First-principles data

crystal & system & method & result \\
\hline
reactant complex (RC) for CH3C(O)OH + Si(OCH3)(OSiH3)3 → Si(OH)(OSiH3)3 + CH3OC(CH3)O in the gas phase & singlet; second reactant: a molecular model of a methoxy group; surface modeled: silica & ωB97X-D3(BJ) & C-O distance (bond that the reaction forms) 3.61 Å; C-O Mayer bond order (bond that the reaction forms) 0.00 \\
gaseous CO2⁺ & doublet, cation of: carbon dioxide & ωB97X-D3(BJ) & C-O distance (center to ligand) 1.170 Å; O-C-O angle 180 degrees \\